Al$_{4}$GaInN$_{6}$ (P3m1), neutral In$_{Al}$ (site 1 of 4), cell size N$_{atoms}$ = 36 by DFT-PBEsol -> average outward displacement of the defect's nearest neighbors 0.200 angstrom, maximum change in position of a host atom 0.207 angstrom
alpha-CuInSe$_{2}$, (110)-oriented surface, 6.1 Å thick by DFT-PBEsol -> mean nearest-neighbour distance 2.400 angstrom, z$_{max}$ − z$_{min}$ of the slab's atomic positions 4.495 angstrom, shortest interatomic contact 2.321 angstrom
Na3HF2 (C2/m), (100) surface, 15.1 Å film by HSE06@PBE -> computed band gap E$_{g}$ 4.47 eV
Si$_{4}$O$_{7}$N (P1), near configuration by PET-OMat-S (machine-learned potential) -> energy of the pair relative to the two isolated defects -0.406 eV
Al$_{2}$NP (P3m1), (11$\bar{2}$0)-oriented surface, 5.2 Å thick by DFT-HSE06 -> EA 3.60 eV
GaAl$_{2}$N$_{3}$ (Cm), neutral V$_{Ga}$ defect (site 2 of 2), pure-element reservoirs, 24-atom supercell by PET-OMat-S (machine-learned potential) -> defect formation enthalpy ΔH$_{f}$ 7.25 eV
Co$_{2}$Ni$_{3}$Al$_{5}$ (Cmmm), neutral Ni$_{Al}$ defect (next to 6 Co and 2 Ni), pure-element reservoirs, 40-atom supercell by DFT-PBEsol -> defect formation enthalpy ΔH$_{f}$ 1.45 eV
α-Si3N4 (P31c), S substituting for N (site 1 of 4), 1 in 16 by MACE-MPA-0 (machine-learned potential) -> ΔE$_{sub}$ 3.18 eV
TaSiC$_{2}$ (P6$_{3}$mc) by MACE-MPA-0 (machine-learned potential) -> lowest zone-center optical phonon frequency (negative if imaginary) 52.45 cm⁻¹
CoCO$_{3}$ (R$\bar{3}$c) by B3LYP (remark: doubtful) -> computed largest spacing between adjacent energy levels near the Fermi level 4.280 eV
WGeSi (Cm), Ga$_{Ge}$ defect (site 2 of 5), 1 out of 15 by PET-OMAD-S (machine-learned potential) -> ΔE$_{sub}$ -0.14 eV
Ga2TeS, sheet by DFT (LDA) (remark: doubtful) -> EA 4.90 eV
Bi3SbS2Te4 (Cm), sheet, 2 layers by r²SCAN+D3(BJ) (remark: doubtful) -> ionization potential 4.99 eV
PtCuAl$_{4}$ (I422) by DFT-PBE -> computed band gap E$_{g}$ 0.00 eV
α-MoSi$_{2}$ (I4/mmm), (001)-oriented surface, 11.7 Å thick by DFT-PBEsol -> mean nearest-neighbour distance 2.542 angstrom, z$_{max}$ − z$_{min}$ of the slab's atomic positions 10.20 angstrom, shortest interatomic contact 2.495 angstrom
Ti3Co3GeSi2 (P31m), Al substituting for Si, 1 in 6 by DFT-PBEsol (remark: doubtful: the average over energy may be far from the value at the Fermi level itself, and can even change the other way) -> electronic density of states near the Fermi level (within about 0.4 eV) 0.707 states/eV per atom
Ti$_{2}$Pt$_{2}$GeSi (R3m) by TPSS -> computed largest spacing between adjacent energy levels near the Fermi level 0.938 eV, computed energy gap between occupied and unoccupied states 0.938 eV
Al, (001)-oriented surface, 22.2 Å thick by DFT-PBE (remark: doubtful: the k-mesh, or the interpolation on it, may be too coarse) -> electronic density of states near the Fermi level (within about 0.2 eV) 0.439 states/eV per atom
Pt2Si (I4/mmm), (100) surface, 7.9 Å film by DFT-PBEsol -> electron work function 5.27 eV; vs lab value: Pt2Si (I4/mmm): work function = 5.6 eV (approximate mid-value of reported values)
CoCdAs (P4/nmm), (100)-oriented surface, 10.0 Å thick by DFT-PBEsol -> computed band gap E$_{g}$ 0.00 eV
Bi$_{2}$Se$_{3}$, Cl$_{Se}$ defect (6-fold site) in a sheet, biaxial strain ε$_{∥}$ = +1%, Cl doping level 8.33% by DFT-PBE -> electron work function 4.56 eV
zinc-blende SiGe (F-43m), (110) surface, 3.9 Å film, hydrogen-capped by HSEsol -> EA 2.62 eV
AlBr$_{3}$ (C2/m), 2D sheet, 1 monolayer by HSE06@PBE -> EA 2.61 eV
CaCo$_{2}$P$_{2}$ (I4/mmm), (100)-oriented surface, 5.7 Å thick by DFT-r2SCAN -> electron work function 4.05 eV
Rb$_{2}$PbSnCl$_{6}$ (P4/m) by PET-OMat-S (machine-learned potential) -> average volume per atom 34.6 Å3/atom
LaYO$_{3}$ (P3m1), neutral V$_{Y}$ defect, 30-site supercell by DFT-HSE06 -> computed largest spacing between adjacent energy levels near the Fermi level 3.957 eV, computed energy gap between occupied and unoccupied states 1.468 eV, cell spin magnetic moment 3 μ_B, largest local spin magnetic moment μ$_{spin}$ 0.668 μ_B
Bi2Sb2SeSTe4, sheet by PBEsol+D3 (remark: doubtful) -> ionization potential 5.79 eV
GaAs by DFT-HSE06 -> computed largest spacing between adjacent energy levels near the Fermi level 1.018 eV, computed energy gap between occupied and unoccupied states 1.018 eV; vs lab value: band gap = 1.43 eV (bulk)
TaRhTe$_{4}$, 2D sheet by RPBE (remark: doubtful: it includes the strain energy of another functional's geometry) -> formation energy per atom -0.43 eV per atom
Pb$_{5}$S$_{2}$Se$_{3}$ (C2/m), neutral Pb$_{Se}$ defect (site 1 of 2), 30-site supercell by DFT-r2SCAN -> computed energy gap between occupied and unoccupied states 0.000 eV
WMoS$_{2}$Se$_{2}$ (Cm), 2D sheet, 1 monolayer by r²SCAN+rVV10 -> m$_{h}$* (harmonic average over directions) 0.497 m0
m-ZrO$_{2}$, (001)-oriented surface, 5.3 Å thick by DFT-PBEsol -> ionization potential 7.09 eV